Simulation summary

According to GGA-PBEsol, YAlN2 in C2/m, No. 12 has a bulk modulus of 129 GPa.
According to r²SCAN, CaMnS2O8 in C2/m, No. 12 (in the unit cell of CaCoS2O8) has a lowest optical phonon at the zone centre (negative if imaginary) of -74.01 cm⁻¹.